Crystal  Symmetry  Case  lab value  Theory  Remark  Surface energy [J/m2]
rhombohedral MgZrAs<sub>2</sub>  R-3m, no. 166  (10-17) facet  -  DFT (r2SCAN)  -  0.72
tetragonal RhIr<sub>3</sub>Si<sub>2</sub>  P-4m2, no. 115  (111) facet  -  DFT (r2SCAN)  -  2.26
orthorhombic Hf<sub>3</sub>Pt<sub>2</sub>CuInSn<sub>2</sub>  Imm2, no. 44  (011) facet  -  DFT (r2SCAN)  may be polar  2.03
trigonal Ga<sub>2</sub>GeSe<sub>2</sub>  P3m1, no. 156  (01-18) facet  -  r²SCAN+rVV10  may be polar  0.71
tetragonal PaV<sub>2</sub>Si<sub>2</sub>C  I4/mmm, no. 139  (110) facet  -  DFT (r2SCAN)  -  1.91
SrBi2O6  P-31m  (0001) surface  -  DFT (r2SCAN)  -  0.74
orthorhombic ZnSbTe  Pnma, no. 62  (301) facet  -  DFT (r2SCAN)  -  0.17
Sr11P6O2  P-4m2  (203) surface  -  DFT (r2SCAN)  may be polar  0.76
rhombohedral Zr<sub>4</sub>V<sub>2</sub>W<sub>3</sub>Re<sub>3</sub>  R-3m, no. 166  (10-17) facet  -  DFT (r2SCAN)  -  3.09
tetragonal LaPd<sub>3</sub>Si  P4mm, no. 99  (100) facet  -  DFT (PBEsol)  -  1.46
monoclinic Rb<sub>3</sub>Cu<sub>3</sub>W<sub>2</sub>S<sub>7</sub>  P2<sub>1</sub>, no. 4  (100) facet  -  DFT (r2SCAN)  -  0.04
monoclinic Ni<sub>4</sub>Ge<sub>3</sub>Si  P2<sub>1</sub>/m, no. 11  (210) facet, spin-unpolarized  -  r²SCAN+rVV10  -  1.82
cubic Cu<sub>6</sub>GeMoS<sub>8</sub>  F-43m, no. 216  (331) facet  -  DFT (r2SCAN)  perhaps lowered by a distortion  0.57
orthorhombic Mn<sub>2</sub>Co<sub>3</sub>Ni  Cmmm, no. 65  (150) facet  -  DFT (r2SCAN)  -  2.35
alpha-Fe<sub>2</sub>O<sub>3</sub>  R-3c, no. 167  (10-14) facet  Fe2O3 (R-3c): mean surface energy 1.357 J/m²  DFT (r2SCAN)  -  1.43
ErScNi  Pnma  (101) surface, no spin  -  DFT (r2SCAN)  -  1.32
tetragonal ZnGa<sub>2</sub>GeP<sub>4</sub>  I-42m, no. 121  (102) facet  -  DFT (r2SCAN)  -  0.92
tetragonal ThGeS<sub>4</sub>  I4<sub>1</sub>/a, no. 88  (213) facet  -  r²SCAN+rVV10  perhaps lowered by a distortion  0.68
triclinic Be<sub>11</sub>Al<sub>2</sub>Si<sub>11</sub>P<sub>24</sub>  P1, no. 1  (110) facet  -  DFT (r2SCAN)  -  1.16
triclinic La<sub>3</sub>YSi<sub>4</sub>O<sub>14</sub>  P1, no. 1  (01-1) facet  -  DFT (r2SCAN)  -  1.02
Ru3Si4  I4122  (114) surface  -  DFT (r2SCAN)  perhaps lowered by a distortion  1.28
tetragonal AgZn<sub>2</sub>GaSe<sub>4</sub>  I-42m, no. 121  (102) facet  -  DFT (r2SCAN)  -  0.39
tetragonal Mg<sub>2</sub>AsCl  I-42d, no. 122  (101) facet  -  r²SCAN+rVV10  -  0.36
orthorhombic Si<sub>2</sub>(CN<sub>2</sub>)N<sub>2</sub>  Aea2, no. 41  (011) facet  -  r²SCAN+rVV10  may be polar  1.94
monoclinic CuSi<sub>2</sub>N<sub>3</sub>  Cc, no. 9  (101) facet  -  DFT (r2SCAN)  -  2.08
tetragonal Bi<sub>3</sub>O<sub>2</sub>S<sub>2</sub>I  I4mm, no. 107  (114) facet  -  r²SCAN+D4  -  0.49
orthorhombic HgSnBi<sub>2</sub>  Pmmn, no. 59  (001) facet  -  r²SCAN+rVV10  -  0.46
cubic BaPdSi  P2<sub>1</sub>3, no. 198  (410) facet  -  DFT (r2SCAN)  -  0.98
orthorhombic AgSbO<sub>3</sub>  Pmma, no. 51  (102) facet  -  DFT (r2SCAN)  may be polar  0.99
cubic ScZr<sub>7</sub>C<sub>8</sub>  Fm-3m, no. 225  (100) facet  -  DFT (r2SCAN)  -  1.71
cubic Cu<sub>24</sub>Al<sub>7</sub>Te  Pm-3m, no. 221  (100) facet  -  DFT (r2SCAN)  -  1.39
monoclinic Li<sub>3</sub>Ta<sub>8</sub>Ir<sub>8</sub>Al<sub>3</sub>Sn<sub>5</sub>  Cm, no. 8  (100) facet  -  DFT (r2SCAN)  may be polar  2.24